DFT results

ruthenium metal (space group P63/mmc), ordered alloy with cadmium at a site fraction x = 1/16 on the ruthenium sublattice, charge-neutral Ru15Cd cell with P-6m2 symmetry, under [0001] uniaxial tensile stress, remaining stresses zero
functional: r²SCAN
remark: run without spin, though a magnetic state lies lower at the highest stress
energy relative to the unstrained structure at 15% tensile strain: 272.5 meV/atom
energy relative to the unstrained structure at 17.5% tensile strain: 332.9 meV/atom

germanium (space group Fd-3m), ordered alloy with bismuth at a site fraction x = 1/16 on the germanium sublattice, charge-neutral Ge15Bi cell with F-43m symmetry, under [111] uniaxial tensile stress, remaining stresses zero
functional: r²SCAN
remark: the structure may change to another form before the highest stress
energy relative to the unstrained structure at 12.5% tensile strain: 100.3 meV/atom
energy relative to the unstrained structure at 15% tensile strain: 138.6 meV/atom
energy relative to the unstrained structure at 17.5% tensile strain: 179.3 meV/atom
energy relative to the unstrained structure at 18.8% tensile strain: 199.6 meV/atom
energy relative to the unstrained structure at 20% tensile strain: 219.3 meV/atom

niobium mononitride (space group Fm-3m), [100] compression with full transverse and shear relaxation
functional: r²SCAN
remark: in r2SCAN the structure is unstable, or nearly so, even before it's strained
deformation energy (27% compressive strain): 4403.3 meV/atom
deformation energy (28% compressive strain): 4823.4 meV/atom

nickel monosilicide (space group Pnma), isostructural with MnP, axes chosen so that b < a < c, one-dimensional strain normal to (001), lateral dimensions held constant
functional: r²SCAN
remark: the structure may change to another form before the highest stress; past the first instability in r2SCAN
energy relative to the unstrained structure at 30% tensile strain: 416.4 meV/atom
energy relative to the unstrained structure at 33% tensile strain: 482.3 meV/atom
energy relative to the unstrained structure at 34.5% tensile strain: 514.8 meV/atom
energy relative to the unstrained structure at 36% tensile strain: 536.6 meV/atom

copper (space group Fm-3m), ordered alloy with silicon at a site fraction x = 1/16 on the copper sublattice, neutral Im-3m Cu15Si cell, [110] uniaxial tensile loading, all other stresses relaxed to zero
functional: r²SCAN
energy relative to the unstrained structure at 1% tensile strain: 0.5 meV/atom
energy relative to the unstrained structure at 2.5% tensile strain: 3.0 meV/atom
energy relative to the unstrained structure at 5% tensile strain: 9.9 meV/atom
energy relative to the unstrained structure at 6.2% tensile strain: 14.1 meV/atom
energy relative to the unstrained structure at 6.9% tensile strain: 16.2 meV/atom
energy relative to the unstrained structure at 7.5% tensile strain: 18.4 meV/atom

ruthenium(IV) oxide (space group P42/mnm), rutile-type structure, uniaxial tension along [100], other stresses relaxed
functional: r²SCAN
remark: run without spin, though a magnetic state lies lower at the highest stress
energy relative to the unstrained structure at 1% tensile strain: 0.3 meV/atom
energy relative to the unstrained structure at 2.5% tensile strain: 2.1 meV/atom
energy relative to the unstrained structure at 5% tensile strain: 9.0 meV/atom
energy relative to the unstrained structure at 7.5% tensile strain: 21.7 meV/atom
energy relative to the unstrained structure at 10% tensile strain: 41.3 meV/atom
energy relative to the unstrained structure at 12.5% tensile strain: 68.2 meV/atom

zirconium mononitride (space group Fm-3m), [100] compression with full transverse and shear relaxation
functional: r²SCAN
remark: past the first instability in r2SCAN
deformation energy (23.5% compressive strain): 2864.9 meV/atom
deformation energy (24% compressive strain): 3029.5 meV/atom
deformation energy (24.7% compressive strain): 3262.7 meV/atom
deformation energy (25% compressive strain): 3363.4 meV/atom

GaN (space group F-43m), in tension along [100], other stresses relaxed
functional: r²SCAN
energy relative to the unstrained structure at 15% tensile strain: 163.0 meV/atom
energy relative to the unstrained structure at 17.5% tensile strain: 224.5 meV/atom
energy relative to the unstrained structure at 20% tensile strain: 295.9 meV/atom
energy relative to the unstrained structure at 22.5% tensile strain: 376.3 meV/atom
energy relative to the unstrained structure at 25% tensile strain: 465.4 meV/atom
energy relative to the unstrained structure at 27.5% tensile strain: 562.1 meV/atom